DFT results

r²SCAN gives Ag<sub>2</sub>GaAl<sub>2</sub> in P-3m1 a mean atoms-in-molecules (AIM) basin volume for Ag of 18.7 Å³, a mean atoms-in-molecules (AIM) basin volume for Ga of 16.6 Å³ and a mean atoms-in-molecules (AIM) basin volume for Al of 14.7 Å³.
r2SCAN+rVV10 gives KNa<sub>3</sub>Au<sub>2</sub>Sb<sub>2</sub> in Pm a Sb 5p electron count per atom (filled states) of 4.3 and an antimony 5p band centre (filled states only, valence band top at zero) of -1.63 eV.
r²SCAN gives Sc<sub>2</sub>FeAl<sub>4</sub>Si<sub>2</sub> in I4/mmm a Sc 3d electron count per atom (filled states) of 2.0, a Sc 3d-band center vs. E<sub>F</sub> (occupied states) of -2.10 eV, a Fe 3d electron count per atom (filled states) of 7.2, a Fe 3d-band center vs. E<sub>F</sub> (occupied states) of -1.78 eV, an Al 3p electron count per atom (filled states) of 2.1 and an Al 3p-band center vs. E<sub>F</sub> (occupied states) of -4.09 eV.
HSE06 gives CsMoF<sub>5</sub> in C2/c a theoretical min. direct gap of 2.79 eV.
r²SCAN gives TlBH<sub>4</sub> (thallium(I) borohydride) in Imm2 an effective mass of electrons of 0.86 m₀.
r²SCAN predicts that ThRhGa in P-62m has a volume-normalised absorption cross-section of a small spherical particle in water over 400–700 nm of 14 μm²/μm³ and a volume-normalised absorption cross-section of a small spherical particle in water over 700–1350 nm of 5.0 μm²/μm³.
r2SCAN+rVV10 gives BaSn<sub>2</sub>Bi in Cmcm a zz component of the Ba electric-field-gradient tensor in its principal axis system of -2.97 ×10²¹ V/m², an EFG asymmetry (Ba) of 0.61, a Ba quadrupolar coupling magnitude of 16.9 MHz, a maximum barium nuclear quadrupole resonance (NQR) frequency of 8.98 MHz, a zz component of the Sn electric-field-gradient tensor in its principal axis system of -15.5 ×10²¹ V/m² and an EFG asymmetry (Sn) of 0.57.
r²SCAN gives CaYPd<sub>6</sub> in P-6m2 an Y 4d electron count per atom (filled states) of 1.9, an Y 4d-band center vs. E<sub>F</sub> (occupied states) of -2.57 eV, a Pd 4d electron count per atom (filled states) of 9.5 and a Pd 4d-band center vs. E<sub>F</sub> (occupied states) of -2.31 eV.